Computed values

r²SCAN+rVV10 run on a-Ta3N5, reaction Ta-N + HCl → Ta-Cl + H-N of one molecule with one Ta-N bond, at one 1.97 Å bond picked for a low transition state, with the attacked Ta bonded to 5 N, and the leaving N to 3 Ta at angles of 100° and 135° to the bond (remark: a learned potential made the glass; other bonds change too; the molecule falls apart with no barrier; the attacked bond doesn't fully break) finished: ΔE_ZPE for the reaction (starting from the free gas and the empty glass) = 0.18 eV
r²SCAN+rVV10 run on silicon-rich amorphous SiN:H network in which H makes up 13% of the atoms (Si52N56H16 cell), reaction Si-H + H2 → Si-H + H2 of one molecule with one Si-H bond, at one 1.48 Å bond picked for a low product, with the attacked Si bonded to 2 H and 2 N, and the leaving H to 1 Si (remark: the glass is a bond-switching model; an exchange, so it measures only a rearrangement of the glass) finished: ZPE-corrected minus uncorrected reaction energy (relative to the free gas and the empty glass, by-product released to the gas phase) = 0.00 eV